Simulation summary

[r2SCAN] Sc2ZrS5 in C2/m: net spin moment = 0.00 μB/atom
[r2SCAN+rVV10] ZnAlBiTe in P3m1: net spin moment = 0.00 μB/atom
[HSE06] ordered IrSb2.25As0.75 in R3: theoretical minimum direct energy gap = 0.64 eV
[Meep, on r2SCAN] CaY3Se4 in Pm-3m: extinction ratio of the wire grid at 248 nm = 32.4 dB, WGP transmittance at 248 nm = 44 %